{"compound": "Fe₂As₂O₇·2H₂O", "space_group": "P2₁/c", "method": "r²SCAN+U", "distance to the convex hull [meV per atom]": 13, "mass density [g cm⁻³]": 3.73}